formula; symmetry; theory; result
Cu5Gd; P6/mmm, no. 191; DFT-r2SCAN; "average partial charge on gadolinium by Bader partitioning 1.58 e; average partial charge on copper by Bader partitioning -0.32 e"
Br6HOsRb; P1, no. 1; r2SCAN+rVV10; "average partial charge on rubidium by Bader partitioning 0.87 e; average partial charge on osmium by Bader partitioning 1.12 e; average partial charge on hydrogen by Bader partitioning 0.28 e; average partial charge on bromine by Bader partitioning -0.38 e"
CaFeNbO7Zr; Cc, no. 9; r2SCAN+U; "average partial charge on calcium by Bader partitioning 1.63 e; average partial charge on iron by Bader partitioning 1.92 e; average partial charge on zirconium by Bader partitioning 2.69 e; average partial charge on niobium by Bader partitioning 2.90 e; average partial charge on oxygen by Bader partitioning -1.30 e"
BrGaO3Sr2; P4/nmm, no. 129; r2SCAN+rVV10; "average partial charge on strontium by Bader partitioning 1.58 e; average partial charge on gallium by Bader partitioning 1.90 e; average partial charge on oxygen by Bader partitioning -1.43 e; average partial charge on bromine by Bader partitioning -0.78 e"
LaNi3; R-3m, no. 166; DFT-r2SCAN; "average partial charge on lanthanum by Bader partitioning 1.23 e; average partial charge on nickel by Bader partitioning -0.41 e"
NiSnF4; C2; r2SCAN+U+rVV10; "average partial charge on nickel by Bader partitioning 1.51 e; average partial charge on tin by Bader partitioning 1.60 e; average partial charge on fluorine by Bader partitioning -0.78 e"
As3LaY2; Immm, no. 71; r2SCAN+rVV10; "average partial charge on lanthanum by Bader partitioning 1.65 e; average partial charge on yttrium by Bader partitioning 1.83 e; average partial charge on arsenic by Bader partitioning -1.77 e"
Ca8Ni2Ag; P-1; DFT-r2SCAN; "average partial charge on calcium by Bader partitioning 0.99 e; average partial charge on nickel by Bader partitioning -2.67 e; average partial charge on silver by Bader partitioning -2.60 e"
Ag4F7Pd; P1, no. 1; DFT-r2SCAN; "average partial charge on silver by Bader partitioning 0.89 e; average partial charge on palladium by Bader partitioning 1.32 e; average partial charge on fluorine by Bader partitioning -0.70 e"
PaPdS3Tl; Cmcm, no. 63; r2SCAN+rVV10; "average partial charge on thallium by Bader partitioning 0.62 e; average partial charge on palladium by Bader partitioning -0.01 e; average partial charge on protactinium by Bader partitioning 2.24 e; average partial charge on sulfur by Bader partitioning -0.95 e"
Cl5RbTl4; Immm, no. 71; r2SCAN+rVV10; "average partial charge on rubidium by Bader partitioning 0.85 e; average partial charge on thallium by Bader partitioning 0.73 e; average partial charge on chlorine by Bader partitioning -0.75 e"
MgRhPtAl; F-43m; DFT-r2SCAN; "average partial charge on magnesium by Bader partitioning 1.62 e; average partial charge on rhodium by Bader partitioning -1.42 e; average partial charge on platinum by Bader partitioning -2.21 e; average partial charge on aluminum by Bader partitioning 2.01 e"
LaNi3PdGa; P2/m; DFT-r2SCAN; "average partial charge on lanthanum by Bader partitioning 1.50 e; average partial charge on nickel by Bader partitioning -0.31 e; average partial charge on palladium by Bader partitioning -0.71 e; average partial charge on gallium by Bader partitioning 0.14 e"
K3La2ScTe6; C2/m, no. 12; r2SCAN+rVV10; "average partial charge on potassium by Bader partitioning 0.79 e; average partial charge on lanthanum by Bader partitioning 1.75 e; average partial charge on scandium by Bader partitioning 1.74 e; average partial charge on tellurium by Bader partitioning -1.27 e"
BaSrCa2; P4mm; DFT-r2SCAN; "average partial charge on barium by Bader partitioning 0.49 e; average partial charge on strontium by Bader partitioning 0.33 e; average partial charge on calcium by Bader partitioning -0.41 e"
Cl6Mg2Sc; P-1, no. 2; r2SCAN+rVV10; "average partial charge on magnesium by Bader partitioning 1.74 e; average partial charge on scandium by Bader partitioning 1.57 e; average partial charge on chlorine by Bader partitioning -0.84 e"
CdCs2Ge; Cmcm, no. 63; DFT-r2SCAN; "average partial charge on cesium by Bader partitioning 0.67 e; average partial charge on cadmium by Bader partitioning -0.23 e; average partial charge on germanium by Bader partitioning -1.10 e"
AgIn3La3Rh2; P-62m, no. 189; DFT-r2SCAN; "average partial charge on lanthanum by Bader partitioning 1.39 e; average partial charge on rhodium by Bader partitioning -1.36 e; average partial charge on silver by Bader partitioning -0.84 e; average partial charge on indium by Bader partitioning -0.21 e"
Cr2Eu2O7; C2/m, no. 12; r2SCAN+U; "average partial charge on europium by Bader partitioning 2.00 e; average partial charge on chromium by Bader partitioning 2.06 e; average partial charge on oxygen by Bader partitioning -1.16 e"
CaMg2Y; P4/mmm, no. 123; DFT-r2SCAN; "average partial charge on calcium by Bader partitioning 1.21 e; average partial charge on yttrium by Bader partitioning 0.95 e; average partial charge on magnesium by Bader partitioning -1.08 e"
Mg7Si8O22(O2); C2/m; DFT-r2SCAN; "average partial charge on magnesium by Bader partitioning 1.77 e; average partial charge on silicon by Bader partitioning 3.34 e; average partial charge on oxygen by Bader partitioning -1.63 e"
GeNb2O6; R3, no. 146; DFT-r2SCAN; "average partial charge on germanium by Bader partitioning 1.38 e; average partial charge on niobium by Bader partitioning 2.87 e; average partial charge on oxygen by Bader partitioning -1.19 e"
CaGa6Mg6; Immm, no. 71; DFT-r2SCAN; "average partial charge on calcium by Bader partitioning 1.31 e; average partial charge on magnesium by Bader partitioning 1.37 e; average partial charge on gallium by Bader partitioning -1.49 e"
Li(H2SO4)3(HSO4); P1; r2SCAN+rVV10; "average partial charge on lithium by Bader partitioning 0.93 e; average partial charge on hydrogen by Bader partitioning 0.68 e; average partial charge on sulfur by Bader partitioning 4.07 e; average partial charge on oxygen by Bader partitioning -1.37 e"